At the r2SCAN level, Ba₃B₂C₄N₄ (C2/m) shows a high-frequency dielectric constant of 5.22. According to r2SCAN, K₂BaBr₄ (I4̄2d) has a high-frequency dielectric constant of 2.99. At the r2SCAN level, ZrSe2S (P21/m) shows a high-frequency dielectric constant of 9.10. According to r2SCAN, LaBi₂O₄Cl (P4/mmm) has a high-frequency dielectric constant of 5.25. At the r2SCAN level, K₂Li₂Be₃F₁₀ (Fdd2) shows a high-frequency dielectric constant of 1.82. At the HSE06 level, Ta₂O₃F₄ (P4/m) shows a high-frequency dielectric constant of 2.76, a lowest zone-center optical phonon frequency of 49 cm^-1 and a highest Γ-point phonon frequency including LO–TO splitting of 984 cm^-1. At the r2SCAN level, CaGa₂P₂ (P6₃/mmc) shows a high-frequency dielectric constant of 10.39. At the r2SCAN level, Zn₂(TeO₃)Br₂ (Pccn) shows a high-frequency dielectric constant of 3.77.